Within harmonic transition-state theory on r2SCAN+rVV10//rev-vdW-DF2, the reaction AlH(CH3)2* → AlH(CH3)* + CH3* on Al/Rh-terminated RhAl(110) precovered with 5.9 Cl per nm² (slab area 1.01 × 10⁻¹⁴ cm² per cell) (remark: the same calculation in rev-vdW-DF2 missed its lab check on clean surfaces' barriers; a bond is so stretched that an adsorbate may be little more than its pieces; the layer rearranges into a higher form than its reference, and a lower one may exist; it may split as it lands; no saddle, and the path may rise further) is found to have a log10 of the forward rate constant in s⁻¹ (200 °C) of 8.2, a log10 of the forward rate constant in s⁻¹ (300 °C) of 9.0 and a log10 of the forward rate constant in s⁻¹ (400 °C) of 9.5.
Within r2SCAN on r2SCAN+rVV10 geometries, a C atom (in C2H6In; bonded to 3 H and In; one of 2 alike) of the adsorbed product of the step InMe3 → InMe2* + Me* on bare rutile TiO2(110) (coverage 0.87 per nm²) (remark: the product may have lower forms) is found to have a Bader charge of C (ground state) of -0.35 e, a Bader charge of C (with the core hole, counting its charge) of -1.19 e, an adsorbate's gain of Bader electrons with the core hole (which overstates the charge transfer) of 0.20 and a range of the initial-state C 1s shifts over the like atoms (highest less lowest) of 0.22 eV.
A Si atom (bonded to 1 H at 1.48 Å, 2 O at 1.63 to 1.64 Å and 1 Si at 2.36 Å; bonded to the added H; 0.1 Å into the Si0.75Ge0.25 from the interface) at interstitial H (charge 0; spin moment 1 μB; 0.9 Å into the amorphous SiO2 from the interface) in a stack of film of SiO2 on (001) Si0.75Ge0.25 fully strained to Si was studied in r2SCAN ΔSCF on HSE06 geometries (remark: atoms' shifts narrowly missed their lab check; one small model of the interface; the alloy is an ordered stand-in; the mean of any spin-split line; the frozen core made Si's shifts 12% too large in test molecules), where its core-level Si 2p binding-energy shift (relative to the same atom without the defect) equals 0.21 eV.
The recoil ejection of O from the surface of α-cristobalite SiO2(101) with 4.9 OCH3 per nm² (kick along the outward normal to the O atom, which has 2 O-Si bonds to the surface and lies 3.31 Å below the highest atom, 1.63 nm² cell at 0 K, one trajectory after a recoil of 12.02 eV) was studied in r2SCAN molecular dynamics, where its rise of the O (at 75.94 fs) equals 3.50 Å, its rise of the O (at 96.94 fs) equals 4.00 Å, its rise of the O (at 119.44 fs) equals 4.53 Å and its rise of the O (at 140.44 fs) equals 5.02 Å.
Within r2SCAN ΔSCF on r2SCAN+rVV10 geometries, an Al atom (bonded to O and 2 C, and to 2 Cu of the surface) of intact adsorbed AlMe2(OiPr) on pristine Cu(111) (surface concentration Γ = 0.67 nm⁻²) (remark: its lab check passed, but had no case like this; its calibration, in a metal, may not carry over) is found to have a core-level Al 2p3/2 binding energy (from the Fermi level, calibrated to one measured line) of 72.30 eV.
Within r2SCAN+rVV10//rev-vdW-DF2, the elementary step Al(CH3)3F* + * → Al(CH3)3* + F* on Ru(0001) (remark: the same calculation in rev-vdW-DF2 missed its lab check; a bond is so stretched that an adsorbate may be little more than its pieces; a pose with a barely broken bond is lower; no saddle was found on the path; further bonds break past the saddle; the top lies below the separated reactants or products) is found to have an energy of the proposed path's top above the adsorbed reactant of 1.22 eV.
Within HSE06 ΔSCF on r2SCAN geometries, C on O's site next to Sn on Ga's site in β-Ga2O3 [C2/m] (charge -1, on the O site with 4 Ga at 1.87 to 2.07 Å and the Ga site with 6 O at 1.94 to 2.07 Å, atom: Ga with 1 C at 1.93 Å and 5 O at 1.93 to 2.43 Å, 1.9 Å from the defect) (remark: such values missed their lab check, which had only other elements) is found to have a core-level Ga 2p binding-energy shift (relative to the same site in the perfect crystal) of -1.10 eV and a core-level Ga 2p binding-energy shift (relative to the mean over Ga's sites in the perfect crystal) of -1.14 eV.
Within HSE06 on r2SCAN geometries, a Ga atom (with a share of the trapped electrons; neighbours O at 1.86, 1.90, 1.91 and 2.10 Å; nearest metal In at 2.74 Å; 1.76 Å from the defect) at an O vacancy (charge 0; the missing O was bonded to 1 In and 2 Ga; nearest metals Ga at 1.8 Å, In at 1.8 Å, Ga at 2.8 Å, Ga at 3.3 Å and Zn at 3.3 Å) in amorphous In-Ga-Zn-O (In:Ga:Zn = 1:3:2) (remark: such values missed their lab check; a learned potential made the glass) is found to have a quadrupole coupling C_Q of ⁷¹Ga of 22.7 MHz and a field-gradient asymmetry η of 0.81.
Within rev-vdW-DF2, Ni(PF3)4(g) + SiH4(g) → NiSi(s) + 4 PF3(g) + 2 H2(g) (remark: this method missed its lab check, putting depositions too far uphill) is found to have a reaction free energy with each gas at 1 bar (200 °C) of -2.38 eV, a reaction free energy with each gas at 1 bar (300 °C) of -2.95 eV and a reaction free energy with each gas at 1 bar (400 °C) of -3.52 eV.
Within PBEsol on HSE06 geometries, substitutional W on the Hf site next to substitutional Sr on the Hf site in monoclinic hafnia (charge state -2, total spin 1, approximate point group C1) is found to have a net spin on all the Hf atoms of 0.14 electrons, a net spin on all the O atoms of 0.52 electrons, a net spin on all the Sr atoms of 0.00 electrons and a net spin on all the W atoms of 1.33 electrons.
Within TASK, a Si vacancy near the Si2N2O/Si(001) interface (Δz = 0.9 Å into Si from interface 1, bonded to 2 N, 2 Si) (remark: one site in one model; one charge is only metastable; a nearby site is lower; a lower state of another sort isn't counted; includes a wider rearrangement of the stack; the carrier is trapped on other atoms nearby; its rebonding leaves an atom further out short of a bond; the same calculation in HSE06 missed its lab check) is found to have a transition level above valence band of Si (+2/+1) of -0.23 eV and a transition level above valence band of Si (-1/-2) of 1.07 eV.
Within G0W0@ωB97X-D3(BJ)//ωB97X-D3(BJ), gaseous RuCl2(CO)3 (name: tricarbonyldichlororuthenium) (remark: not checked against measurements) is found to have a binding energy of occupied level 7 (counted from the highest, with levels of like energy grouped) of 12.3 eV, a binding energy of occupied level 8 (counted from the highest, with levels of like energy grouped) of 12.6 eV, a binding energy of occupied level 9 (counted from the highest, with levels of like energy grouped) of 17.2 eV, a binding energy of occupied level 10 (counted from the highest, with levels of like energy grouped) of 17.7 eV, a binding energy of occupied level 11 (counted from the highest, with levels of like energy grouped) of 20.4 eV and a binding energy of occupied level 12 (counted from the highest, with levels of like energy grouped) of 23.7 eV.
an O vacancy near the interface of orthorhombic HfO2(100) on amorphous Al2O3 (5.8 Å into the orthorhombic HfO2 from interface 2, at a site bonded to 3 Hf) was studied in TASK (remark: one site in one model; the same calculation in HSE06 missed its lab check), where its transition level above valence band of orthorhombic HfO2 (+2/+1) equals 3.25 eV, its transition level above valence band of orthorhombic HfO2 (+1/0) equals 3.77 eV and its transition level above valence band of orthorhombic HfO2 (0/-2) equals 5.02 eV.
Within RPBE//rev-vdW-DF2, the surface step TaCl_ads → Ta_ads + Cl_ads on Al3Ta(110) (Al-terminated) with 2.9 I per nm² preadsorbed (slab area 1.4 × 10⁻¹⁴ cm² per cell) is found to have an energy of the transition state less that on the clean surface, both relative to the gas of -0.79 eV.
the gas-phase silylation reaction Al(CH3)2Cl + Si2Cl6 → Al(SiCl3)(CH3)2 + SiCl4 was studied in transition-state theory with Eckart tunneling on r2SCAN-D4//ωB97X-D3(BJ) (remark: not checked against measurements), where its log10 of the rate constant in cm³ molecule⁻¹ s⁻¹ (100 °C, high-pressure limit) equals -36.0, its log10 of the rate constant in cm³ molecule⁻¹ s⁻¹ (200 °C, high-pressure limit) equals -31.6, its log10 of the rate constant in cm³ molecule⁻¹ s⁻¹ (300 °C, high-pressure limit) equals -28.8 and its log10 of the rate constant in cm³ molecule⁻¹ s⁻¹ (400 °C, high-pressure limit) equals -26.7.
Within DD-PBE0 on HSE06 geometries, substitutional Na on the Mg site next to substitutional Na on the Mg site in B1 magnesia (charge 0, spin 1, about D2h symmetry, nucleus: Mg with 6 O at 2.03 to 2.12 Å, 2.05 Å from the atom with the most spin, mean of 4 alike) (remark: HSE06, which gave the structure, may spread the hole too far; the isotropic part lacks core polarization) is found to have an isotropic ²⁵Mg hyperfine coupling a of 2.70 MHz and an axial ²⁵Mg hyperfine coupling b (A∥ = a + 2b) of -0.30 MHz.
gaseous MnCp(CO)2(PH3) (name: dicarbonyl(cyclopentadienyl)(phosphine)manganese) was studied in G0W0@ωB97X-D3(BJ)//ωB97X-D3(BJ) (remark: not checked against measurements), where its binding energy of occupied level 7 (counted from the highest, with levels of like energy grouped) equals 13.3 eV, its binding energy of occupied level 8 (counted from the highest, with levels of like energy grouped) equals 13.5 eV, its binding energy of occupied level 9 (counted from the highest, with levels of like energy grouped) equals 14.1 eV, its binding energy of occupied level 10 (counted from the highest, with levels of like energy grouped) equals 14.1 eV, its binding energy of occupied level 11 (counted from the highest, with levels of like energy grouped) equals 14.1 eV and its binding energy of occupied level 12 (counted from the highest, with levels of like energy grouped) equals 14.7 eV.
a shorted capacitor of wurtzite Al0.67Sc0.33N (0001) between Ti-ended TiN(111) electrodes (8 cation planes thick, ordered alloy with zigzag chains of the rarer cation, rock-salt TiN strained to fit the film, abrupt single-domain model, polarized from bottom to top, with one added H atom in the layer of cation plane 7 from the bottom, one per 55 Å², neutral cell, planes counted from the interface that the polarization points away from) was studied in r2SCAN+rVV10 (remark: not checked against measurements; the electrode is strained by up to 5.6%), where its mean cation Bader charge in cation plane 7 equals 2.22 e and its mean cation Bader charge in cation plane 8 equals 1.68 e.
An O atom (in CH4InO; bonded to H and In; accepting 2 H bonds from O) of the adsorbed product of the step O-InMe2* + H2O → O-InMe(OH)* + CH4 (earlier: InMe3 binds at O-H and loses Me as CH4) on hydroxylated rutile SnO2(110) slab, 4.7 terminal OH and 4.7 μ-OH per nm² (surface concentration Γ = 0.78 nm⁻²) was studied in r2SCAN on r2SCAN+rVV10 geometries (remark: the product may have lower forms), where its Bader charge of O (ground state) equals -1.29 e, its Bader charge of O (with the core hole, counting its charge) equals -0.80 e and its adsorbate's gain of Bader electrons with the core hole (which overstates the charge transfer) equals 0.20.
Si-H bond oxidation by H2O2 in aqueous solution (Si cluster model Si(SiH3)3-H) (4 additional explicit water molecules, 1 M etchant, stepwise oxidation) was studied in B3LYP-D4/C-PCM (remark: this method missed its lab check), where its Gibbs energy rise at 25 °C (between the two points that set ωB97M-V's barrier) equals 136.1 kJ/mol.
Within HISS, Ta substituting for Al near the a-Al2O3/a-InGa3Zn2O8 interface (0.1 Å into the amorphous InGa3Zn2O8 from interface 1, at a site bonded to 5 O, Fermi level at the VBM of amorphous InGa3Zn2O8, against bcc Ta and fcc Al) (remark: one site in one model; a hybrid's energy for a metal is a doubtful reference; not checked against measurements) is found to have a formation energy (charge +2) of -5.61 eV.
Within RPBE//rev-vdW-DF2, SiH2I2* → SiH2I* + I* over Si-terminated tetragonal MoSi2(112) in the presence of 4.0 PF3 per nm² (slab area 1.24 × 10⁻¹⁴ cm² per cell) (remark: the layer has a lower arrangement that the search missed; the surface itself rearranges; counts from the reactant's rearranged layer; the top may be too high, as its layer is in a higher form than the reactant's; the search may have missed a lower arrangement of the layer; only an estimate, as no saddle converged; it binds differently on the clean surface) is found to have an energy of the transition state less that on the clean surface, both relative to the gas of 0.79 eV.
Within HSE06 on r2SCAN+rVV10 geometries, Cd-doped wurtzite ZnO with Cd on 8.33% of cation sites ((0001) film, equibiaxial strain +1%, one SQS realization (Zn44Cd4O48), lowest unconstrained path found for polarization switching in 48 f.u.) (remark: not checked against measurements) is found to have a switching barrier of 53.1 meV per formula unit.
Within r2SCAN, the 12 non-hydroxyl O atoms (those within 4 Å of the defect) at two interstitial H from a split H2 (charge 0; as one H on metal and a hydroxyl; the metals nearest to either H are Zn at 1.7 Å, In at 2.1 Å, In at 2.6 Å, In at 2.8 Å and In at 2.9 Å) in amorphous In-Zn oxide (In:Zn = 2:1) (remark: not checked against measurements; a learned potential made the glass) is found to have a mean initial-state O 1s binding-energy shift (relative to the same atoms without the defect) of 0.05 eV.
The N interstitial in bixbyite indium(III) oxide (charge +2, spin 1/2, about C1 symmetry, nucleus: In with 6 O at 2.09 to 2.27 Å, 2.6 Å from the atom with the most spin) was studied in HSE06 (remark: the isotropic part lacks core polarization), where its isotropic ¹¹⁵In hyperfine coupling a equals 87.1 MHz and its axial ¹¹⁵In hyperfine coupling b (A∥ = a + 2b) equals 3.28 MHz.
Within rev-vdW-DF2, the band of the rock of CH2 bonded to C and Ru (mixed with the twist of CH2 bonded to C and Ru; rock of CH3 bonded to C; the highest in wavenumber of 3 such; one mode per cell) at the reacting site after the step Ru(dmbd)(CO)3 → Ru(dmbd)(CO)2* + CO (dmbd = 2,3-dimethylbutadiene) on hydroxylated α-Al2O3(0001), with 15.3 bridging OH per nm² (1.4 nm² cell) (remark: such values missed their lab check in r2SCAN+rVV10; the product may have lower forms) is found to have a harmonic wavenumber of 1178 cm-1.
Within RPBE-D3//r2SCAN+rVV10, N2H4 on pristine hexagonal wurtzite ZnO(10-10) (molecular adsorption, coverage 0.75 nm⁻²) is found to have an adsorption energy (negative if bound) of -1.91 eV.
An In atom (bonded to 6 O; 3.58 Å from the defect) at an O vacancy holding one H (charge +1; as H on metal; the missing O was bonded to 2 In and 2 Zn; nearest metals Zn at 1.9 Å, In at 2.1 Å, Zn at 2.6 Å, In at 3.0 Å and In at 3.6 Å) in indium zinc oxide (amorphous, 1 In per 1 Zn) was studied in r2SCAN (remark: not checked against measurements; a learned potential made the glass; without the cell's charged background, about 0.2 eV higher per unit of positive charge; with the core hole its sign may differ), where its initial-state In 1s binding-energy shift (relative to its element's mean in the defect-free film) equals -0.03 eV and its initial-state In 1s binding-energy shift (relative to the same atom without the defect) equals -0.01 eV.
amorphous indium gallium zinc oxide (In:Ga:Zn = 1:1:2 in atomic ratio) with interstitial fluorine (at a site where it rests at charge -1 as a fluoride ion, with F bonded to In at 2.14 Å, In at 2.22 Å, In at 2.36 Å, Zn at 2.42 Å, Fermi level at the conduction band minimum, against ½F2) was studied in HSE06 (remark: a learned potential made the glass; not checked against measurements; one site in one model), where its formation energy (charge -1) equals -2.64 eV.
A free-standing 0.58 nm diameter [2-1-10] nanowire of Pt2Al3 [P-3m1] (7 atoms per repeat, as Al4Pt3, 300 K, current along the wire) was studied in RPBE on rescaled r2SCAN geometries (remark: not checked against measurements; functionals differ widely on its moments), where its ballistic conductance (Fermi level shifted by -0.2 eV) equals 2.95 G₀, its ballistic conductance (Fermi level shifted by -0.1 eV) equals 4.40 G₀, its ballistic conductance (Fermi level shifted by +0.1 eV) equals 4.84 G₀ and its ballistic conductance (Fermi level shifted by +0.2 eV) equals 4.05 G₀.
gaseous GaH2(PH3) (name: dihydrido(phosphine)gallium) was studied in binary-encounter-Bethe (BEB) theory on G0W0 levels//ωB97X-D3(BJ) (remark: not checked against measurements), where its total electron-impact ionization cross section at 8 eV equals 0.321 Å², its total electron-impact ionization cross section at 10 eV equals 0.787 Å², its total electron-impact ionization cross section at 12 eV equals 1.48 Å², its total electron-impact ionization cross section at 15 eV equals 2.69 Å², its total electron-impact ionization cross section at 20 eV equals 5.01 Å² and its total electron-impact ionization cross section at 30 eV equals 7.79 Å².
Zn2SnO4 (P4122) with Sb at 1.5×10²¹ cm⁻³ on 12.5% of Sn sites (periodic dopants in charge state q = 0, undoped lattice parameters from r2SCAN) was studied in r2SCAN (remark: not checked against measurements), where its change from spin-orbit coupling in the Fermi level's depth in the band (undoped host with as many electrons in rigid bands) equals 0.000 eV.